selenium monosulfide (SeS) (P2₁2₁2₁, No. 19), Sb dopant on a S site (Sb_{S}) (site 2 of 2), 1 out of 16 | rVV10 | substitution energy E_sub 0.42 eV
Sn₂GaAu₇Sb₂ (I4/mmm, No. 139), neutral Sn-on-Au antisite defect (Sn_{Au}) (12-fold site), 24 atoms per supercell, pure elements as reference | SOGGA (remark: doubtful: it includes the strain energy of another functional's geometry) | defect formation enthalpy ΔHf 0.49 eV
Al₃Cu₂ (P3̄m1, No. 164), vanadium dopant on an Al site (11-fold site), 1 out of 18 | PBEsol+DMFT | maximum long-time d-shell magnetic moment in the paramagnetic phase 2.974 μB | largest instantaneous d-shell magnetic moment 3.291 μB
InZr₂Mg (I4/mmm, No. 139), neutral H interstitial defect (Hᵢ), 32 atoms per supercell | r2SCAN meta-GGA | density of states within about 0.4 eV of the Fermi energy 0.794 states/eV per atom
Zn₂AuLa₃ (110) (P4/mmm, No. 123), thickness t = 10.5 Å | DFT-LDA | workfunction 3.12 eV
Sn₅Ge₇Si₄ (P3m1, No. 156), Pb dopant on a Sn site (Pb_{Sn}) (next to 3 Si and 1 Sn), 1 out of 15 | PET-OMat-S (machine-learned potential) | substitution energy E_sub 0.59 eV
InSc₃Y₂N₆ (P2/m, No. 10) | r2SCAN meta-GGA | unit-cell parameter a 5.738 angstrom | b-axis length 3.307 angstrom | c-axis length 8.041 angstrom
Ga₄Pt₅Ba₂ (Fmmm, No. 69), neutral Pt vacancy defect (Vac_{Pt}) (site 2 of 3), 33 atoms per supercell, pure elements as reference | r2SCAN+SOC (remark: doubtful: it includes the strain energy of another functional's geometry) | defect formation enthalpy ΔHf 1.54 eV